Calculated properties

tetragonal SnCd3Te4 [I-42m, no. 121] by r²SCAN (remark: doubtful) -> effective mass of electrons 0.26 m_e
monoclinic SrSF6 [C2/m, no. 12] by SG4 -> effective mass of electrons 1.35 m_e
rhombohedral ScAuSe2 [R3m, no. 160] by optB88-vdW -> effective mass of electrons 0.44 m_e
monoclinic ordered Cs2CdSe0.5S1.5 [Cm, no. 8] by r2SCAN+D3(BJ)-ATM -> effective mass of electrons 0.30 m_e
AgHg2I5 [P1] by r²SCAN -> effective mass of electrons 0.40 m_e
Cd5SSe4 [I-4] by vdW-DF-cx -> effective mass of electrons 0.07 m_e
In4GaN5 [R-3m] by HSE06 -> effective mass of electrons 0.12 m_e
tetragonal ordered InP0.4Sb0.6 [I-4m2, no. 119] by HSEsol -> effective mass of electrons 0.03 m_e
rhombohedral Li4CaAs2 [R-3m, no. 166] by GAM -> effective mass of electrons 0.34 m_e
KNa2CdH5 [Immm] by AM05 -> effective mass of electrons 0.37 m_e
trigonal RbNaPH [P3m1, no. 156] by HSE06 -> effective mass of electrons 0.29 m_e
SrPbHf2S5O [Imm2] by r²SCAN -> effective mass of electrons 0.40 m_e
orthorhombic K2Na2HfTe4 [C222, no. 21] by r²SCAN -> effective mass of electrons 1.21 m_e
Be2Zn3CdSe2S2Te2 [P1] by r²SCAN -> effective mass of electrons 0.18 m_e
LiYOSe [R3m] by LDA -> effective mass of electrons 0.49 m_e
tetragonal Al2NP [P-4m2, no. 115] by PBEsol -> effective mass of electrons 0.33 m_e
tetragonal Ag2AuTlTiO4 [P-42m, no. 111] by HSE12 -> effective mass of electrons 0.67 m_e
Hg2SeS [C2/m] by r²SCAN -> effective mass of electrons 0.50 m_e
Zn2SnSiBiAs3 [P1] by HISS+SOC -> effective mass of electrons 0.07 m_e
MgAgAlTe3 [Cm] by vdW-DF -> effective mass of electrons 0.14 m_e
tetragonal ZnInAlS4 [I-4, no. 82] by r²SCAN -> effective mass of electrons 0.26 m_e
monoclinic ordered CuAl0.5Ga0.5SeTe [C2, no. 5] by LDA -> effective mass of electrons 0.06 m_e
orthorhombic Y4GaAs5 [Imm2, no. 44] by PBEsol -> effective mass of electrons 0.87 m_e
tetragonal LaSbO4 [I41/a, no. 88] by HISS -> effective mass of electrons 0.47 m_e
trigonal CaBe5As4 [P-3m1, no. 164] by LAK -> effective mass of electrons 0.43 m_e
BaY2O4 [Fd-3m] by LDA -> effective mass of electrons 0.43 m_e
orthorhombic ordered Cs0.25Rb0.75Br0.75I0.25 [Amm2, no. 38] by PBEsol -> effective mass of electrons 0.36 m_e
orthorhombic Al2BN2P [Imm2, no. 44] by EV93 -> effective mass of electrons 0.35 m_e
trigonal ordered ZnS0.8Te0.2 [P3m1, no. 156] by TM -> effective mass of electrons 0.17 m_e
monoclinic PbGeSTe [Cm, no. 8] by HSE06 -> effective mass of electrons 0.20 m_e
hexagonal KIBr2 [P63/mmc, no. 194] by PBEsol -> effective mass of electrons 0.70 m_e
Mg3Zn4Te7 [R3m] by AM05 -> effective mass of electrons 0.11 m_e